Calculated properties

orthorhombic Ag3Sb (Pmm2), Zn substituting for Ag (site 3 of 3), 8.33% Zn doping; PBE+D3(BJ); DOS near EF (about ±0.4 eV) 0.312 states/eV per atom